We ran r²SCAN with HSE06 band edges on V3B2 on GaN(0001) (remark: this method failed its lab check) and found that its φ_Bn is 1.17 eV and its φ_Bp is 1.98 eV. When CaF2-type NiSi2(111) on top of hexagonal BeO(11-20) is calculated with r²SCAN+rVV10 (remark: this method failed a lab check: work of separation), the work of separation is 0.44 J m-2. We ran r²SCAN on crystalline AlMo on amorphous ZrO2 (remark: a learned potential made the glass) and found that its Φ_m,vac (separated metal slab) is 4.047 eV and its rigid work of separation is 2.708 J m-2. We ran HSE06 with spin–orbit coupling on the junction between CdMgS (Cd content 75%) and Zn0.1875Mg0.8125S0.625Te0.375 grown on InP(001) and found that its barrier height for electrons going from the first layer to the second layer is 1.007 eV, its barrier height for holes going from the first layer to the second layer is -0.864 eV, its calculated bandgap of the first layer is 2.536 eV and its calculated bandgap of the second layer is 2.679 eV. We ran r²SCAN+rVV10 on cubic SrPd2(110) on top of cubic GaN(110) and found that its minimum interfacial distance is 2.23 Å and its interfacial dipole shift is -0.85 eV. When P21/c Co2Al9(101) on Fm-3m Li2O(111) is calculated with r²SCAN+rVV10, the minimum interfacial distance is 1.81 Å and the interfacial dipole shift is 2.90 eV. When R-3m YOF(0001) on R-3c TeO3(0001) is calculated with r²SCAN+rVV10 with HSE06 band edges, the barrier height for holes going from the film to the substrate is 2.22 eV and the barrier height for electrons going from the substrate to the film is 5.74 eV. We ran r²SCAN on ScPt3/AlGaAs2(001) and found that its specific interface energy γ_i is 0.38 J m-2.